According to DFT (PBEsol), monoclinic Au6Cs2Se3S in Cm has a mean Cs-site bond distance (CN = 18) of 3.961 Å.
At the DFT-LDA level, trigonal Nb2ReS2Se4 in P3m1 (remark: doubtful) shows a cell volume per atom of 19 Å^3/atom.
According to DFT (PBEsol), trigonal ZnMg5S2Te4 in P3m1 (under biaxial strain of +2.4% in the (0001) plane, other dimensions fixed) (remark: without LO-TO splitting) has a highest-frequency Γ mode without LO–TO splitting of 353 cm^-1.
According to DFT (r2SCAN), tetragonal AuCoBa2N in P4/mmm (at p = 4.5 GPa) has a DOS within ~0.2 eV of EF of 0.415 states/eV per atom.
According to SCAN0, monoclinic CdMg2S3 in Cc has a calculated lowest direct band-gap energy E_dir of 4.558 eV.
At the hybrid DFT (HSE06) level, rhombohedral MgMnC2O6 in R-3 shows a largest atomic spin magnetic moment of 4.510 Bohr magnetons.
According to PBEsol+D3(BJ), RbAgS in P63/mmc has a hole conductivity effective mass (directional harmonic mean) of 0.199 m0.
At the DFT (PBEsol) level, orthorhombic InScY2N4 in Cmmm (remark: without LO-TO splitting) shows a highest-frequency Γ mode without LO–TO splitting of 615 cm^-1.